Computed values

We ran DFT (LDA) on CaMnO2 (I41/amd, #141) and found that its largest spin moment on one atom is 4.671 μB.